Calculated properties

formula	space group	system	method	remark	result
Cs2RbHf3Ge3SbO16	No. 8	gap: HSE06, wavelength: 589, thickness: 500	r²SCAN	-	calculated Kane energy of the transition across the least direct gap 0.73 eV
Ba16GeO17	No. 11	gap: HSE06, wavelength: 589, thickness: 500	r2SCAN+rVV10	-	calculated Kane energy of the transition across the least direct gap 2.83 eV
Cd2GeAs4	No. 62	-	r2SCAN+rVV10	-	calculated Kane energy of the transition across the least direct gap 1.90 eV
Lu2O3	No. 167	gap: HSE06, wavelength: 1030, thickness: 500	r²SCAN	-	calculated Kane energy of the transition across the least direct gap 0.84 eV
LaMgZnNbN4	No. 1	-	r²SCAN	-	calculated Kane energy of the transition across the least direct gap 0.07 eV
FeGaRh2O6	No. 7	-	r2SCAN+U	-	calculated Kane energy of the transition across the least direct gap 0.02 eV; calculated height of the onset of absorption above the band gap 0.04 eV; birefringence at 589 nm 0.244; refractive index at 589 nm 3.55
BaTb2S4	No. 62	-	r2SCAN+rVV10	4f levels left out	calculated Kane energy of the transition across the least direct gap 0.00 eV
Mg2AsN3	No. 36	-	r²SCAN	-	calculated Kane energy of the transition across the least direct gap 3.95 eV